formula; case; theory; remark; ¹⁷O NMR quadrupolar coupling magnitude abs(C_Q), averaged over 32 sites [MHz]; unsigned ¹⁷O QCC (C_Q), min. over 32 sites [MHz]; 32-site maximum of the magnitude of C_Q = eQV_zz/h for O-17 [MHz]; variability (1 SD) in the magnitude of the ¹⁷O QCC (C_Q) across 32 sites [MHz]; ¹⁷O NMR quadrupolar coupling magnitude abs(C_Q), averaged over the 5 sites with 1 O–Ga and 2 O–Zn bonds each [MHz]; size of the quadrupole coupling C_Q of ¹⁷O (mean over the 4 sites where it's bonded to 2 In) [MHz]
amorphous InGaZnO4 with a low mass density of 5.53 g cm⁻³; hydroxyl's O at interstitial H (charge +1); LAK on r2SCAN geometries; "such values missed their lab check; a learned potential made the glass; some sites aren't minima in HSE06; some sites include a lasting rearrangement of the glass"; 6.08; 3.49; 7.70; 0.94; 6.31; 6.23